When MgGa2N2 in R-3m, rhombohedral is calculated with DFT (r2SCAN), the crystallographic density Dx is 5.48 g cm⁻³, the ΔE vs. competing phases is -1 meV per atom and the cohesion energy is 4.05 eV atom⁻¹.

When Zr2V2C3 in C2/m, monoclinic is calculated with DFT (r2SCAN), the crystallographic density Dx is 6.12 g cm⁻³, the ΔE vs. competing phases is 4 meV per atom, the cohesion energy is 7.04 eV atom⁻¹ and the electronic DOS g(EF) is 0.40 per eV per atom.

When Sn3Se4S in C2/m, monoclinic is calculated with r²SCAN+rVV10, the crystallographic density Dx is 4.50 g cm⁻³, the ΔE vs. competing phases is 71 meV per atom, the cohesion energy is 3.40 eV atom⁻¹ and the electronic DOS g(EF) is 0.30 per eV per atom.

When HfGaAl2 in P4/mmm, tetragonal is calculated with DFT (r2SCAN), the crystallographic density Dx is 7.53 g cm⁻³, the cohesion energy is 4.49 eV atom⁻¹ and the electronic DOS g(EF) is 0.413 per eV per atom.

Measurements on NiP2 (Pa-3) find a density of 4.7 g/cm³ (pyrite). When cubic nickel diphosphide in Pa-3, cubic is calculated with DFT (r2SCAN), the crystallographic density Dx is 4.98 g cm⁻³, the cohesion energy is 4.23 eV atom⁻¹ and the electronic DOS g(EF) is 0.059 per eV per atom.

When Zr2CI2 in P-3m1, trigonal is calculated with r²SCAN+rVV10, the crystallographic density Dx is 6.49 g cm⁻³, the ΔE vs. competing phases is -1 meV per atom, the cohesion energy is 5.59 eV atom⁻¹ and the electronic DOS g(EF) is 0.15 per eV per atom.

When CuZn2GaTe4 in Pc is calculated with DFT (r2SCAN), the crystallographic density Dx is 5.75 g cm⁻³, the ΔE vs. competing phases is 13 meV per atom and the cohesion energy is 2.79 eV atom⁻¹.

We ran DFT (r2SCAN) on Sr2ZnO3 in Immm and found that its crystallographic density Dx is 5.35 g cm⁻³, its ΔE vs. competing phases is 90 meV per atom and its cohesion energy is 4.70 eV atom⁻¹.

When VCo2Bi in I4/mmm, tetragonal is calculated with DFT (r2SCAN), the crystallographic density Dx is 8.62 g cm⁻³, the ΔE vs. competing phases is 252 meV per atom, the cohesion energy is 3.93 eV atom⁻¹ and the electronic DOS g(EF) is 0.63 per eV per atom.

When PbGaF5 in P212121 is calculated with DFT (r2SCAN), the crystallographic density Dx is 6.68 g cm⁻³ and the cohesion energy is 4.22 eV atom⁻¹.

We ran DFT (r2SCAN) on Ta16S31 in R3m, rhombohedral and found that its crystallographic density Dx is 6.49 g cm⁻³, its ΔE vs. competing phases is 33 meV per atom, its cohesion energy is 5.84 eV atom⁻¹ and its electronic DOS g(EF) is 0.27 per eV per atom.

When Ti9O17 in Cmcm, orthorhombic is calculated with DFT (r2SCAN), the crystallographic density Dx is 3.94 g cm⁻³, the ΔE vs. competing phases is 8 meV per atom, the cohesion energy is 6.77 eV atom⁻¹ and the electronic DOS g(EF) is 0.16 per eV per atom.

When NaCaPt6Au2B2 in P6/mmm, hexagonal is calculated with DFT (r2SCAN), the crystallographic density Dx is 13.76 g cm⁻³, the ΔE vs. competing phases is -12 meV per atom, the cohesion energy is 5.28 eV atom⁻¹ and the electronic DOS g(EF) is 0.25 per eV per atom.

We ran r²SCAN+rVV10 on Na5InC12(BH4)2 in P21/m, monoclinic and found that its crystallographic density Dx is 2.09 g cm⁻³, its ΔE vs. competing phases is 34 meV per atom, its cohesion energy is 4.89 eV atom⁻¹ and its electronic DOS g(EF) is 0.18 per eV per atom.

When SmRuGe in I4/mmm, tetragonal is calculated with DFT (r2SCAN), the crystallographic density Dx is 8.67 g cm⁻³, the ΔE vs. competing phases is 25 meV per atom and the electronic DOS g(EF) is 0.69 per eV per atom.

When Ba4Nd2Cu5TaO14 in P4/mbm is calculated with DFT (r2SCAN), the crystallographic density Dx is 7.03 g cm⁻³, the ΔE vs. competing phases is -8 meV per atom and the electronic DOS g(EF) is 0.10 per eV per atom.